DFT results

Crystal & Symmetry & Case & Theory & Remark & ²⁷Al nuclear quadrupole coupling constant (NQCC) [MHz] & N↑ − N↓ in the atom's Voronoi cell [electrons] \\
\hline
wurtzite AlN & P63mc & O on N's site next to O on N's site, charge +1, spin 1/2, about Cs symmetry, nucleus: Al with 4 N at 1.88 to 1.90 Å, 5.3 Å from the atom with the most spin & DD-PBE0 on HSE06 geometries & this charge is never the stable one & -1.60 & 0.013 \\